crystal  case  method  solute-to-nearest-Cu distance for the Zn solute [angstrom]  Bader charge of solute Zn [e]  Voronoi volume V_V of solute Zn [Å³]
Zn at the fcc Cu Σ19(331)[1-10] symmetric tilt grain boundary  most favorable segregation site, 1 solute per 1.11 nm²  r2SCAN  2.54  0.27  12.4